Calculations on BaScAuTe3 in P2_1/m with LDA (remark: doubtful: it includes the strain energy of another functional's geometry) yield an E_form of -1.12 eV per atom.